Calculated properties

crystal & symmetry & system & theory & mean electron effective mass [electron masses] \\
\hline
C4O2Se4 & P21/c & +0.75% biaxial strain in the (010) plane & r2SCAN+D3(BJ) & 2.29 \\